Calculated properties

Q: What does HSEsol give for the (010) surface of monoclinic Ta<sub>4</sub>W<sub>3</sub> (space group Cm) (d<sub>slab</sub> = 6.4 Å)?
A: The work function φ is 4.18 eV.

Q: What does rev-vdW-DF2 give for the (0001) surface of rhombohedral La<sub>2</sub>PPd<sub>6</sub> (space group R-3m) (d<sub>slab</sub> = 11.3 Å)?
A: The work function φ is 4.43 eV.

Task: estimate the PBEsol result for the (001) surface of Mg4ZnIn5 (space group P-1) (13.5 Å film).
Answer: work function φ 3.89 eV

Q: What does vdW-DF3-opt1 give for the (110) surface of Hf2Zr2NbN5 (space group I4mm) (9.0 Å film)?
A: The work function φ is 2.77 eV.

Q: What does HISS give for the (10-10) surface of hexagonal Ag<sub>5</sub>Se (space group P-62m) (d<sub>slab</sub> = 4.4 Å)?
A: The work function φ is 4.06 eV.

Q: What does PBEsol+SOC give for the (100) surface of tetragonal Ni<sub>3</sub>Pt<sub>4</sub>Sn (space group I4/mmm) (d<sub>slab</sub> = 3.9 Å)?
A: The work function φ is 5.12 eV.

Task: estimate the HSE06 result for the (010) surface of orthorhombic Rh<sub>5</sub>V (space group Cmmm) (d<sub>slab</sub> = 22.5 Å).
Answer: work function φ 4.64 eV

Experimentally, USi2 (phase not stated) has a work function of 3 eV (thermionic emission).
Q: What does HSEsol give for the (100) surface of USi2 (space group I41/amd) (7.7 Å film)?
A: The work function φ is 3.85 eV.

Task: estimate the r2SCAN result for the (111) surface of VCo3 (space group Pm-3m) (8.0 Å film) (remark: doubtful).
Answer: work function φ 4.97 eV

Q: What does LDA give for the (001) surface of FeCo4Ni8 (space group C2/m) (10.1 Å film)?
A: The work function φ is 4.20 eV.

Task: estimate the PBEsol result for the (001) surface of orthorhombic Au<sub>3</sub>La<sub>3</sub>Y<sub>2</sub> (space group Immm) (d<sub>slab</sub> = 10.9 Å).
Answer: work function φ 2.93 eV

Task: estimate the PBEsol result for the (010) surface of orthorhombic B<sub>2</sub>Ir<sub>2</sub>Tb (space group Fddd) (d<sub>slab</sub> = 4.6 Å).
Answer: work function φ 4.47 eV